Simulation summary

With DD-r2SCAN, we obtain for interstitial F neighboring a Hf dopant on a Si site in α-quartz SiO2 (space group No. 154) (total magnetization (μB): 0 for q = +1, 1 for q = 0, metastable minimum for q = 0) (remark: it has rearranged away from the named sites; the same atoms are lower as another defect; a lower electronic state was found; one vibration describes it poorly; from an extrapolated curve; such barriers missed their lab check, and real ones can be far lower) a classical barrier to electron trapping by the defect in charge state +1, from configuration-coordinate curves of 0.07 eV.

Calculations on one Si atom on free-standing graphene with a single C vacancy whose 3 rim atoms are replaced by N with r2SCAN+rVV10 (remark: r2SCAN+rVV10 missed the one such barrier measured; only between two bound sites, not for getting free; leaving the opening costs more) yield a permeation barrier across the sheet relative to the landing site of 3.18 eV.

With HSE06 on r2SCAN geometries, we obtain for an O atom (bonded to 3 Ga; 3.26 Å from the defect) at an O vacancy (charge 0; the missing O was bonded to 1 In, 1 Ga and 1 Zn; nearest metals Ga at 1.5 Å, In at 1.8 Å, Zn at 2.5 Å, Ga at 3.3 Å and Ga at 3.5 Å) in amorphous oxide with a metal composition of In:Ga:Zn = 1:4:1 (remark: such values missed their lab check; a learned potential made the glass) a NQCC C_Q for ¹⁷O of 4.41 MHz.

With r2SCAN with HSE06 band edges, we obtain for interstitial Ar in ceria (CeO2) (space group Fm-3m) (in the growth that favours it most, with chemical potentials relative to the elements of 0 eV for Ar) (remark: a lower state may be missing; the guest may have taken a host atom's site; not checked against measurements) a formation energy at the VBM for charge state +2 of 4.62 eV.

With HISS, we obtain for interstitial H neighboring Al at a substitutional site in diamond (C) (spin magnetic moments of 1 and 0 μB in charge states -1 and -2, respectively) (remark: the pair isn't bound at some charges; such barriers missed their lab check, and real ones can be far lower) a classical barrier to electron trapping by the defect in charge state -1, from configuration-coordinate curves of 0.09 eV and a Marcus barrier height for electron trapping at the defect with charge -1 of 0.12 eV.

Calculations on one Zr atom on free-standing monolayer h-BN with a 21.8° tilt boundary of pentagons and heptagons, with N-N bonds with r2SCAN+rVV10 (remark: this method missed its lab check) yield an Eb at the lowest-energy site, relative to the free atom (positive = bound) of 4.10 eV, a formation energy at the most stable site, referenced to bulk Zr of 1.85 eV and an energy at the most stable site relative to an adatom on the pristine sheet of -3.09 eV.

With DD-PBE0 on HSE06 geometries, we obtain for a Ta dopant on a Hf site neighboring a N dopant on an O site in HfZrO4 (space group No. 7) (polar orthorhombic phase, Hf and Zr in alternate (001) planes, charge +1, spin 1/2, on the O site with 2 Hf and 1 Zr at a mean 2.11 Å, about C1 symmetry, nucleus: O with 2 Zr at 2.03 to 2.15 Å and 1 Hf at 2.14 Å, 2.86 Å from the atom with the most spin) (remark: this charge is never the stable one) an isotropic hyperfine parameter a for ¹⁷O of -6.80 MHz, a ¹⁷O anisotropic HFCC A_aniso (A∥ = A_iso + 2A_aniso) of -3.36 MHz, a CQ(¹⁷O) of 1.81 MHz and an atomic spin population (Voronoi partitioning) of 0.018 electrons.

With r2SCAN molecular dynamics, we obtain for one impact of a neutral 25 eV Ne atom on rearranged form of amorphous Si3N4 with NH2 and NH (incident along the normal, on a line that passes 1.12 Å from N 4.2 Å below the top and 0.41 Å from Si 5.2 Å below the top, slab at 0 K, depths below the host's highest atom, negative above it) (remark: one trajectory, not a mean; a learned potential made the glass) a rise in potential energy 26.4 fs into the simulation of 4.60 eV, a rise in potential energy 31.5 fs into the simulation of 7.89 eV, a rise in potential energy 36.5 fs into the simulation of 9.99 eV, a rise in potential energy 46.9 fs into the simulation of 12.19 eV, a rise in potential energy 73.9 fs into the simulation of 12.51 eV and a rise in potential energy 115.9 fs into the simulation of 8.83 eV.

With PBEsol on rescaled r2SCAN geometries, we obtain for S trapped at a vacancy of V in VSi2 (space group No. 180) (S coordinated by 6 Si and 1 V, vacancy formation energy included, S referenced to S2 gas and removed V to elemental V) (remark: not checked against measurements) a solution energy without ZPE correction of 3.67 eV and a solution energy including r2SCAN zero-point energy of 3.70 eV.

With TASK on r2SCAN geometries, we obtain for InSb:Cd (F-43m, N_Cd = 4.5×10²⁰ cm⁻³, 3.12% of In sites) (regular array of uncharged dopant atoms, r2SCAN+rVV10-optimized cell of the undoped host, spin-orbit effects omitted) (remark: the same calculation in HSE06 missed its lab check) a calculated Δ(EC − EV) of the pristine host with the same density p of jellium-compensated holes of 0.003 eV, a blue shift of the absorption edge of the undoped host at the same hole concentration in jellium of 0.410 eV, a m*_opt (undoped host + jellium, same hole concentration) of 0.364 mₑ and an unscreened intraband plasma energy ħω_p of the undoped host cell charged with an equal number of holes in jellium of 1.31 eV.

Calculations on the reaction Hf-O + H2 → Hf-H + H-O of one molecule with one Hf-O bond in amorphous HfAl2O5 (at one 1.93 Å bond picked for a low transition state, with the attacked Hf bonded to 7 O, and the leaving O to 2 Hf at an angle of 150° to the bond) with PBE0-D3(BJ) on r2SCAN+rVV10 geometries (remark: not checked against measurements; a learned potential made the glass; the search is unsure in glasses with a metal) yield an energy of the pre-reaction complex relative to the gas-phase molecule and the bare glass of 0.49 eV.

Calculations on Ca at a substitutional site in Al (space group No. 225) with RPBE on r2SCAN geometries (remark: not checked against measurements) yield a heat of solution of Ca from bulk calcium of 0.51 eV.

With GGA-PBEsol, we obtain for polar o-HfO2 with 12.5% of the cations replaced by Y and 3.12% of the O sites left vacant as compensation (in-plane cell vectors of the polar phase's (001) plane scaled by +2% biaxial strain, own orientation of lowest energy, one special quasi-random Hf28Y4O62 cell) (remark: not checked against measurements) a minimum pseudocubic lattice parameter of 4.999 Å, an intermediate-length cell edge in the pseudocubic setting of 5.156 Å and a length of the longest pseudocubic cell edge of 5.344 Å.

With ωB97X-D3(BJ), we obtain for the gas-phase protolysis Pt(CH3)3Cp + HCl → Pt(CH3)3Cl + CpH a R_Pt–C (reacting bond in reactant 1) of 2.32 Å, a Mayer bond order of the reacting Pt-C bond in the first reactant of 1.37, a q(Pt) (Hirshfeld, reactant 1) of 0.49 e, a length of the reacting H–Cl bond in the second reactant of 1.28 Å and a Mayer bond order of the second reactant's reacting hydrogen–chlorine bond of 0.99.

Calculations on the reaction O-H* + Zr(NEtMe)4 → O-Zr(NEtMe)3* + HNEtMe (first ligand exchange) on a-InGaZnO4 at a surface coverage of 6.9 OH/nm² (1.16 nm² supercell) with r2SCAN+rVV10 (remark: one patch of a glass that a learned potential made; the path is probably at a poor site) yield an energy of the slab's highest occupied state with respect to vacuum after reaction and desorption of any gaseous byproduct of -4.50 eV, a vacuum-referenced LUMO level of the slab after the step and desorption of any gaseous product of -3.98 eV and a Δμz per cell (z outward, surface after the step minus surface before, any gaseous product removed) of 0.00 e Å.

Calculations on one N2 molecule in a-GeSe2 (at one cell's bottleneck, in a ring of 10 Ge and 10 Se atoms, centred 2.47 Å from the nearest atom of the undisturbed glass, closest contact N to Se 2.96 Å) with r2SCAN+rVV10 (remark: a learned potential made the glass; the top is approximate, as no saddle converged) yield a length of the diffusive jump over the energy barrier of 6.4 Å, a max net atomic shift over the hop (glass atoms only) of 0.3 Å, an activation energy for that single hop out of the shallower well (coarser computational settings) of 0.58 eV and an energy barrier for that single jump from its lower-energy side at coarser settings of 0.65 eV.